{"formula": "fluorite-type PtGa2", "sg": "Fm-3m, no. 225", "case": "neutral platinum self-interstitial, 24-atom cell, Pt-rich growth conditions", "xc": "revPBE", "remark": "doubtful: it includes the strain energy of another functional's geometry", "defect formation energy [eV]": 0.02}
{"formula": "NbSSe", "sg": "P-6m2, no. 187", "case": "neutral sulfur monovacancy, 24 atoms per supercell, pure elements as reference", "xc": "rev-vdW-DF2", "remark": "doubtful: it includes the strain energy of another functional's geometry", "defect formation energy [eV]": 2.90}
{"formula": "WMoC2", "sg": "Pmm2", "case": "neutral C vacancy (next to 4 Mo and 2 W), 32-atom cell, from the pure elements", "xc": "PBEsol", "defect formation energy [eV]": 2.48}
{"formula": "Mg4ZrTiO8", "sg": "C2/m, no. 12", "case": "neutral oxygen self-interstitial, 28 atoms per supercell, pure elements as reference", "xc": "PBEsol", "defect formation energy [eV]": 1.19}